Calculated properties

At the HSEsol level, Mg3ZnSe4 [P-43m] shows a heat of formation of -1.26 eV/atom.

According to r²SCAN, ordered Na1.875Li0.125RhF6 [P3] has a heat of formation of -2.36 eV/atom.